First-principles data

| Compound | Space group | Functional | Largest long-lived d-shell local moment in the paramagnetic state [Bohr magnetons] | Largest instantaneous d-shell moment m_inst [Bohr magnetons] | Quasiparticle mass renormalisation |
|---|---|---|---|---|---|
| Hf2S2Se4V | Cm | PBEsol+DMFT | 1.225 | 2.028 | 2.007 |